HSE gives Y(CO3)2 (space group I-42d) a calculated E_gap of 0.0 eV.

r²SCAN predicts that TiMnFe (space group Imma, no. 74) has a calculated E_gap of 0.0 eV.

r²SCAN gives V5Cr4Fe (space group P4/mmm, no. 123) a calculated E_gap of 0.0 eV.

r2SCAN+rVV10 predicts that CrSnSe3 (space group R-3, no. 148) has a calculated E_gap of 0.5 eV.

HSE gives K3SrF7 (space group Cm, no. 8) a calculated E_gap of 2.7 eV.

HSE predicts that Nb2NiSe5 (space group Cmcm, no. 63) has a calculated E_gap of 0.0 eV.

HSE gives BaCo(PO4)F (space group P212121, no. 19) a calculated E_gap of 4.8 eV.

HSE gives MgNiPdO4 (space group Imma, no. 74) a calculated E_gap of 1.4 eV.

HSE predicts that Nb3TeBr3Cl4 (space group P3m1, no. 156) has a calculated E_gap of 1.6 eV.

HSE gives Na5AmO4 (space group Immm, no. 71) a calculated E_gap of 1.4 eV.

r²SCAN predicts that Ta6MoPd (space group I4/mmm, no. 139) has a calculated E_gap of 0.0 eV.

HSE predicts that Ba3Bi2RuO9 (space group P-3c1, no. 165) has a calculated E_gap of 0.0 eV.

HSE predicts that Na4Sc3CrTe8 (space group R-3m, no. 166) has a calculated E_gap of 0.7 eV.

HSE gives NpHTeI (space group R3m, no. 160) a calculated E_gap of 0.5 eV.

HSE gives SrAl2(PO4)2F2 (space group P212121) a calculated E_gap of 7.5 eV.

r²SCAN predicts that Cr2CoC (space group Pnma) has a calculated E_gap of 0.0 eV.